{"formula": "CH₂CH₂CH₂CH₂CH₂CH₂CHCH ring adsorbed on Ru(0001)", "xc": "rev-vdW-DF2", "change in zero-point energy upon adsorption [eV]": -0.07, "net Bader charge of the adsorbate [e]": -0.26, "Δφ on adsorption at 1.02 nm² per adsorbate [eV]": -1.11, "highest-frequency harmonic mode of the adsorbate [1/cm]": 2971}
{"formula": "Al(C2H5)Br2 adsorbed on Al-terminated γ-TiAl(110)", "xc": "rev-vdW-DF2", "change in zero-point energy upon adsorption [eV]": -0.01, "net Bader charge of the adsorbate [e]": -1.08, "Δφ on adsorption at 1.37 nm² per adsorbate [eV]": 0.38, "highest-frequency harmonic mode of the adsorbate [1/cm]": 2963}
{"formula": "Al/Rh-terminated RhAl(110) with adsorbed PH₃", "xc": "rev-vdW-DF2", "change in zero-point energy upon adsorption [eV]": 0.1, "net Bader charge of the adsorbate [e]": 0.17, "Δφ on adsorption at 1.01 nm² per adsorbate [eV]": -0.58, "highest-frequency harmonic mode of the adsorbate [1/cm]": 2329}
{"formula": "CH₂CO adsorption on Si-terminated MnP-type RhSi(011), axes ordered b < a < c", "xc": "rev-vdW-DF2", "change in zero-point energy upon adsorption [eV]": 0.09, "net Bader charge of the adsorbate [e]": -1.13, "Δφ on adsorption at 1.58 nm² per adsorbate [eV]": -0.11, "highest-frequency harmonic mode of the adsorbate [1/cm]": 3040}